Simulation summary

Crystal & Space group & Case & Functional & Remark & Electron effective mass m* [m_e] \\
\hline
rhombohedral CS₁₄ & R3̄m, #166 & +1.5% biaxial strain parallel to (0001) & HSE06+D3 & - & 0.68 \\
orthorhombic In₂O₂ClBr & Pmm2, #25 & fixed Tl₂O₂ClBr cell & r2SCAN+D3(BJ) & - & 0.32 \\
LiVSe2 & R3m & -0.75% biaxial strain in the (0001) plane & DFT-LDA & - & 0.84 \\
Al2NbVO8 & Pmma & +1.2% biaxial strain in the (001) plane & DFT (PBEsol) & doubtful & 3.88 \\